First-principles data

Task: estimate the PET-OMat-S (machine-learned potential) result for a neutral Pb interstitial (Pb_i) in rock salt PbSe in Fm-3m (Pb-rich case, periodic cell with 32 atoms).
Answer: E_f 2.1 eV

Q: What does GGA-PBEsol give for alpha-Cr2O3?
A: The lattice constant a is 4.847 angstrom and the c-axis length is 13.74 angstrom.
In experiments on it, a = 4.961, c = 13.599 Å.

Q: What does GGA-PBE give for a neutral Li interstitial in Li4RhH4 in I4/m (36-atom cell, from the pure elements) (remark: doubtful: it includes the strain energy of another functional's geometry)?
A: The E_f is 1.6 eV.

Q: What does HSE06@PBE give for the (100) surface of SiGeN2O in P21 (19.1 Å film)?
A: The theoretical smallest valence-to-conduction band gap at the same k-point is 4.875 eV.

Task: estimate the r²SCAN result for a (11-20) slab of Nb2CN in P3m1 (thickness t = 9.8 Å) (remark: doubtful: it includes the strain energy of another functional's geometry).
Answer: surface energy per unit area 1.5 J/m2

Task: estimate the r²SCAN result for neutral interstitial O (O_i) in Al2CTe in R3m (64 atoms per supercell, pure elements as reference) (remark: doubtful: it includes the strain energy of another functional's geometry).
Answer: E_f -2.7 eV

Q: What does RPBE give for a (100) slab of SnGeO4 in P-42_1m (thickness t = 6.9 Å) (remark: doubtful: it includes the strain energy of another functional's geometry)?
A: The surface energy per unit area is 0.6 J/m2.

Q: What does LDA give for a substitutional Ti impurity at the In site (TiIn) (next to 2 As and 2 Sb) in In2Al2AsSb3 in Pmm2 (1 in every 8 substituted) (remark: doubtful: it includes the strain energy of another functional's geometry)?
A: The substitutional energy is 0.8 eV.

Q: What does GGA-PBE give for a (010) slab of PtPdSi2 in Pmc2_1 (thickness t = 18.2 Å)?
A: The density of electronic states g(E) within roughly 0.2 eV on either side of the Fermi level is 0.417 states/eV per atom.

Task: estimate the LDA result for a (001) slab of trirutile-type MgTa2O6 (thickness t = 18.4 Å).
Answer: CBM depth below vacuum 5.2 eV

Task: estimate the GGA-PBE result for a (100) slab of SrI2 in Pnma (thickness t = 18.9 Å).
Answer: ionization potential 6.3 eV

Q: What does LDA give for Sn3SiGeC3 in P3m1?
A: The atomic volume is 17 Å³ per atom.